Calculated properties

GaS (gallium(II) sulfide) (R-3m), Zn_Ga defect, doped at 1 in 14, biaxially strained by +2.4% in the (0001) plane
functional: r2SCAN+D3(BJ)
remark: doubtful: it includes the strain energy of another functional's geometry
substitution energy: 0.69 eV

NbP (niobium phosphide) (I4_1md), Se_P defect, on 1 of 18 sublattice sites
functional: SevenNet-0 (machine-learned potential)
substitution energy: 0.56 eV

Au4SnBi (R3), In_Bi defect, on 1 of 4 sublattice sites
functional: MACE-MPA-0 (machine-learned potential)
substitution energy: -0.18 eV

SrCaOsH6 (F-43m), Re substituting for Os, 1 in 4
functional: GGA-PBEsol
substitution energy: 2.11 eV

InAl2P3 (Cm), Sn_In defect, on 1 of 6 sublattice sites
functional: PBE+D2
remark: doubtful: it includes the strain energy of another functional's geometry
substitution energy: 0.58 eV

BN (boron nitride) (P-6m2), S_N defect (site 1 of 2), on 1 of 18 sublattice sites
functional: LDA
remark: doubtful: it includes the strain energy of another functional's geometry
substitution energy: 7.25 eV

Ti2CN (P4/mmm), Zr_Ti defect (next to 4 C and 2 N), on 1 of 16 sublattice sites
functional: GGA-PBE
substitution energy: 0.63 eV

AgAl6 (C2/m), Zn_Ag defect, on 1 of 4 sublattice sites
functional: GGA-PBEsol
remark: doubtful
substitution energy: 0.06 eV

TaNbSe2Te2 (P-6m2), Bi_Se defect, on 1 of 8 sublattice sites
functional: PET-OMat-S (machine-learned potential)
remark: doubtful: it includes the strain energy of another functional's geometry
substitution energy: 2.00 eV

hexagonal nickel selenide, Fe_Ni defect, on 1 of 16 sublattice sites
functional: PW91
remark: doubtful: it includes the strain energy of another functional's geometry
substitution energy: 0.61 eV

manganese aluminum boride MAB phase, Ni_Mn defect, on 1 of 10 sublattice sites
functional: GGA-PBE
substitution energy: 0.66 eV

SnGe (P-3m1), P substituting for Ge, 1 in 18
functional: GGA-PBE
remark: doubtful: it includes the strain energy of another functional's geometry
substitution energy: 0.45 eV

GaAl5N6 (Cm), Ge_Al defect (site 2 of 5), on 1 of 10 sublattice sites
functional: LAK
remark: doubtful: it includes the strain energy of another functional's geometry
substitution energy: 5.39 eV

HfNi2Si2 (I4/mmm), Bi_Si defect, on 1 of 10 sublattice sites
functional: GGA-PBE
remark: doubtful: it includes the strain energy of another functional's geometry
substitution energy: 3.52 eV

W2MoGe2Si4 (Cm), Ga substituting for Ge (next to 1 Mo, 5 Si and 4 W), 1 in 6
functional: PET-OMat-S (machine-learned potential)
substitution energy: -0.11 eV

NbSiC2 (P6_3mc), Ga_Si defect, on 1 of 8 sublattice sites
functional: MACE-MPA-0 (machine-learned potential)
substitution energy: 1.14 eV